DFT results

TiNb2V [F-43m]
functional: SevenNet-0 (machine-learned potential)
min. optical phonon freq. at Γ (imag. as negative): 107.7 1/cm

Ga2S2Te(010) surface [Cc], 13.9 Å slab
functional: LDA
ionization potential (IP): 5.5 eV

Si11C [P3m1], Ge substituting for C, 1 in 4
functional: LDA
near-Fermi-level density of states (DOS, window half-width ≈ 0.4 eV): 0.080 states/eV per atom

Ge6Si3C [Cm], point defect Bi_Ge (site 3 of 6), site fraction 1/18
functional: optB88-vdW
remark: doubtful: it includes the strain energy of another functional's geometry
substitution energy: 1.9 eV

La2Ni3IrSn4 [P-4m2], point defect V_La^{×}, 30-atom supercell, elemental reference states
functional: r2SCAN
defect formation energy: 4.3 eV

CuAlSSe [Ama2]
functional: PET-MAD-S 1.6 (machine-learned potential)
volume per atom: 20 Å³ per atom

Ni2Cu(001) surface [C2/c], 10.1 Å slab
functional: HSE06
remark: doubtful: it includes the strain energy of another functional's geometry
surface energy σ: 1.1 J/m²

Sn4GeSe10 [P-3m1], point defect V_Se^{×} (site 5 of 5), supercell size: 45 atoms
functional: HSE06+D3(BJ)
calculated width of the largest electronic gap close to E_F: 0.457 eV
calculated energy gap between occupied and unoccupied states: 0.457 eV

ZnAl [P4/mmm], point defect Cd_Zn, site fraction 1/16
functional: PBEsol
substitution energy: 0.4 eV

CaYPd4Al2(11-20) surface [P-6m2], 4.3 Å slab
functional: HSE06
work function φ: 3.6 eV

WPd3 [Pmmn]
functional: EAM (force field)
remark: without LO-TO splitting
top zone-centre optical mode: 188 1/cm

wurtzite-stannite Cu2CdSiS4, point defect Fe_Cu, site fraction 1/8
functional: HSE06
calculated energy gap between occupied and unoccupied states: 1.295 eV
total spin magnetic moment of the cell: 3 Bohr magnetons
max. atomic spin moment m_s: 2.712 Bohr magnetons